First-principles data

When In2GaAs2Sb [I-4m2] is calculated with MACE-MPA-0 (machine-learned potential) (remark: without LO-TO splitting), the highest Γ-point phonon frequency is 215 cm-1.